Computed values

Ba4SbTe2Cl(100) surface (#139), 10.3 Å thick film by N12 → electron affinity 2.10 eV
SrCa2O3(10-10) surface (#164), 9.0 Å thick film by DFT-r2SCAN → electron affinity 2.27 eV
B4P2AsSb (Cm), (010) surface, 8.4 Å film by DFT-HSE06 → electron affinity 4.60 eV
CdZn4O5(100) surface (#82), 14.7 Å thick film by DFT-HSE06 → electron affinity 4.66 eV
CaZn2Bi2 (P-3m1), (11-20) surface, 9.1 Å film by r2SCAN+SOC → electron affinity 3.20 eV
SrGaAlSe4(100) surface (#125), 3.8 Å thick film by DFT-PBEsol → electron affinity 3.35 eV
SrZnO2 (Pnma), (100) surface, 11.6 Å film by DFT-r2SCAN (remark: doubtful: the cells may differ in a second way, such as a distortion that only some of them made, so their differences needn't come from the stated change) → electron affinity 3.66 eV
In3Ga3SeTe5 (Cm), sheet, 1 layer by rVV10 (remark: doubtful) → electron affinity 4.04 eV
KHg2AlS4(001) surface (#23), 12.7 Å thick film by DFT-PBEsol → electron affinity 4.24 eV
AsSe2 (#12), nanosheet, layer count 2 by HSE06+D3 (remark: doubtful) → electron affinity 3.88 eV
Al3BNP3(010) surface (#8), 3.5 Å thick film by HSE12 → electron affinity 3.15 eV
BiAs3Se6(010) surface (#11), 7.7 Å thick film by WC → electron affinity 4.43 eV
Ca2AsH (P4/nmm), (001) surface, 8.1 Å film by DFT-r2SCAN → electron affinity 1.29 eV
Cs4RuO4 (C2/m), (010) surface, 6.6 Å film by HISS → electron affinity 0.59 eV
Pb3CdSnS5(11-20) surface (#160), 4.1 Å thick film by DFT-PBEsol → electron affinity 3.17 eV
silicon diarsenide, nanosheet by HISS → electron affinity 3.62 eV